Q: What does harmonic transition-state theory on r2SCAN+rVV10//rev-vdW-DF2 give for the reaction MoOCl3* → MoOCl2* + Cl* on Mo(110) precovered with 10.7 O per nm² (1.12 nm² cell) (remark: the same calculation in rev-vdW-DF2 missed its lab check on clean surfaces' barriers; the layer rearranges into a higher form than its reference, and a lower one may exist; an adsorbed state may be short-lived; it may split as it lands; a ligand has nearly left the adsorbed molecule; the layer has a lower arrangement that the search missed; may be too fast, as any rise to the separated fragments isn't counted)?
A: The log10 of the forward rate constant in s⁻¹ (200 °C) is 7.7, the log10 of the forward rate constant in s⁻¹ (300 °C) is 8.6 and the log10 of the forward rate constant in s⁻¹ (400 °C) is 9.3.

Task: estimate the harmonic transition-state theory on optB88-vdW//rev-vdW-DF2 result for the reaction [CH3][N]1[Si]2[N]([CH3])[C]12[CH3]* → cyclo[C(CH3)(NCH3)N(CH3)Si]* on Ni/Si-terminated NiSi(010) (axes b < a < c) (remark: the same calculation in rev-vdW-DF2 missed its lab check on barriers; further bonds break past the saddle).
Answer: log10 of the forward rate constant in s⁻¹ (200 °C) 7.2, log10 of the forward rate constant in s⁻¹ (300 °C) 7.8 and log10 of the forward rate constant in s⁻¹ (400 °C) 8.2

Q: What does harmonic transition-state theory on RPBE//rev-vdW-DF2 give for SiH₂Cl₂* → SiHCl₂* + H* on tetragonal WSi₂(112), Si-terminated, 4.8 CH₃ nm⁻² precoverage (1.24 nm² cell) (remark: the surface itself rearranges; the saddle is mainly another motion than the bond's breaking; the reactant is unbound in this method, so this means little)?
A: The log10 of the forward rate constant in s⁻¹ (200 °C) is -7.7, the log10 of the forward rate constant in s⁻¹ (300 °C) is -4.3 and the log10 of the forward rate constant in s⁻¹ (400 °C) is -2.0.

Q: What does harmonic transition-state theory on rev-vdW-DF2 give for *Co(CH₂CHCH) → *Co + *CH₂CHCH on CoSi₂(110), Co/Si-terminated (remark: this method missed its lab check on barriers; the barrier may be far too high, as the top wasn't joined to the reactant; no saddle, as the path falls straight to the products)?
A: The log10 of the forward rate constant in s⁻¹ (200 °C) is 8.1, the log10 of the forward rate constant in s⁻¹ (300 °C) is 9.0, the log10 of the forward rate constant in s⁻¹ (400 °C) is 9.6 and the log10 of the backward rate constant in s⁻¹ (300 °C, per site at unit coverages) is 2.7.

Task: estimate the harmonic transition-state theory on optB88-vdW//rev-vdW-DF2 result for the AlHCl* → AlH* + Cl* step on the (101) face of Al/Cu-terminated θ-CuAl₂ (remark: the same calculation in rev-vdW-DF2 missed its lab check on barriers).
Answer: log10 of the forward rate constant in s⁻¹ (200 °C) 8.1, log10 of the forward rate constant in s⁻¹ (300 °C) 8.9, log10 of the forward rate constant in s⁻¹ (400 °C) 9.4 and log10 of the backward rate constant in s⁻¹ (300 °C, per site at unit coverages) 10.2

Q: What does harmonic transition-state theory on rev-vdW-DF2 give for loss of a C atom from CCCHCHCHCC* to the Rh(100) surface, leaving CCHCHCHCC* + C* (remark: this method missed its lab check on barriers; the barrier may be far too high, as the path may not begin at the reactant's lowest pose)?
A: The log10 of the forward rate constant in s⁻¹ (200 °C) is -1.5, the log10 of the forward rate constant in s⁻¹ (300 °C) is 1.2, the log10 of the forward rate constant in s⁻¹ (400 °C) is 3.1 and the log10 of the backward rate constant in s⁻¹ (300 °C, per site at unit coverages) is -4.6.

Q: What does harmonic transition-state theory on optB88-vdW//rev-vdW-DF2 give for the surface step HCOOH* → HCO* + OH* on Ir (111) precovered by 1.9 (Cp) per nm² (1.61 nm² cell) (remark: the same calculation in rev-vdW-DF2 missed its lab check on clean surfaces' barriers; the layer has a lower arrangement that the search missed)?
A: The log10 of the forward rate constant in s⁻¹ (200 °C) is 8.8, the log10 of the forward rate constant in s⁻¹ (300 °C) is 9.3, the log10 of the forward rate constant in s⁻¹ (400 °C) is 9.7 and the log10 of the backward rate constant in s⁻¹ (300 °C, per site at unit coverages) is 9.1.

Q: What does harmonic transition-state theory on r2SCAN+rVV10//rev-vdW-DF2 give for the reaction C2H4* → 2 CH2* on Al-terminated D023-ZrAl3(110) (remark: the same calculation in rev-vdW-DF2 missed its lab check on barriers)?
A: The log10 of the forward rate constant in s⁻¹ (200 °C) is -4.1, the log10 of the forward rate constant in s⁻¹ (300 °C) is -1.0, the log10 of the forward rate constant in s⁻¹ (400 °C) is 1.2, the log10 of the backward rate constant in s⁻¹ (300 °C, per site at unit coverages) is -7.7 and the log10 of the reaction probability per collision from the gas (300 °C) is -8.5.